- RbCuZrSe3 in No. 11: r2SCAN+rVV10 shifted to the HSE06 gap refractive index at long wavelengths 2.69, electronic permittivity 7.21, refractive index at 589 nm 3.17, birefringence at long wavelengths 0.409, birefringence at 589 nm 0.717, onset of direct absorption at 1 per μm 1.64 eV
- K in No. 229: DFT (r2SCAN) permittivity at 633 nm (ε1) -3.4, permittivity at 633 nm (ε2) 0.28
- Ca3YSb2 in No. 71: r2SCAN+rVV10 plasma frequency 2.27 eV, rms Fermi velocity 3.77 ×10⁵ m/s, resistivity times mean free path 37.8 ×10⁻¹⁶ Ω m², lowest plasma frequency 0.80 eV, highest plasma frequency 2.97 eV, resistivity times mean free path along best axis 23.6 ×10⁻¹⁶ Ω m²
- MgVRhIr in No. 99: DFT (r2SCAN) mean Bader charge (Mg) 1.59 e, mean Bader charge (V) 1.29 e, mean Bader charge (Rh) -1.34 e, mean Bader charge (Ir) -1.54 e